Simulation summary

Q: What does DFT-PBE give for Ba1 Hf1 O6 Pb1 Sn1 [I-4] (remark: doubtful)?
A: The harmonic average of the effective mass of holes over crystal directions is 2.148 m₀.

Task: estimate the DFT (LDA) result for Ge2 S1 Se1 [P21/m].
Answer: harmonic average of the effective mass of holes over crystal directions 0.414 m₀, G_VRH 28.21 GPa, Hill Young's modulus E_H 69.48 GPa and isotropic Poisson ratio (VRH) 0.231

Task: estimate the DFT-PBE result for As1 S2 Se1 Tl3 [Cm].
Answer: harmonic average of the effective mass of holes over crystal directions 0.698 m₀

Task: estimate the PBEsol+D3(BJ) result for a nanosheet of 2H-CdI2 [P-3m1] (4-layer-thick film).
Answer: harmonic average of the effective mass of holes over crystal directions 0.573 m₀

Task: estimate the DFT-PBE result for Al2 As4 Ga3 P1 [Cm].
Answer: harmonic average of the effective mass of holes over crystal directions 0.153 m₀

Q: What does DFT-PBE give for La6 Lu1 O12 Y1 [R-3] (remark: doubtful)?
A: The harmonic average of the effective mass of holes over crystal directions is 2.342 m₀.

Q: What does r2SCAN+D3(BJ) give for In6Se5S [Cm]?
A: The harmonic average of the effective mass of holes over crystal directions is 0.247 m₀.

Task: estimate the DFT-r2SCAN result for La1 Nb1 O8 Si2 [I-4m2].
Answer: harmonic average of the effective mass of holes over crystal directions 1.297 m₀, G_VRH 67.54 GPa, Hill Young's modulus E_H 180.9 GPa, C11 338.3 GPa, C12 51.64 GPa and C13 126.0 GPa

Q: What does TPSS give for LaLuTaNbO8 [P2]?
A: The harmonic average of the effective mass of holes over crystal directions is 1.910 m₀.

Task: estimate the DFT-PBEsol result for CdSnSiGeO7 [P1] (remark: doubtful).
Answer: harmonic average of the effective mass of holes over crystal directions 2.225 m₀

Q: What does PBE+D3(BJ) give for Al2InGaAs2Sb2 [Pmm2] (remark: doubtful: the gap is so narrow that the bands may be inverted)?
A: The harmonic average of the effective mass of holes over crystal directions is 0.085 m₀.

Q: What does DFT-PBEsol give for Al3 As5 Ga1 In2 Sb1 [Cm]?
A: The harmonic average of the effective mass of holes over crystal directions is 0.106 m₀ and the alloy formation enthalpy from the Cm parent compounds In2GaAl3Sb6 and In2GaAl3As6 is 11.04 meV/atom.

Task: estimate the MS2 result for Cd1 Cl2 I2 Rb2 [I4/mmm] (remark: doubtful).
Answer: harmonic average of the effective mass of holes over crystal directions 3.038 m₀

Task: estimate the r2SCAN+D3(BJ) result for a nanosheet of Ga2 S1 Se1 [P3m1] (4-layer-thick film).
Answer: harmonic average of the effective mass of holes over crystal directions 3.639 m₀

Q: What does revPBE give for Cl3 Ge1 I3 In1 Tl1 [R3m] (remark: doubtful: the gap is so narrow that the bands may be inverted)?
A: The harmonic average of the effective mass of holes over crystal directions is 1.151 m₀.

Q: What does DFT (LDA) give for Hf2Zr2S4TeSe3 [P1]?
A: The harmonic average of the effective mass of holes over crystal directions is 1.143 m₀.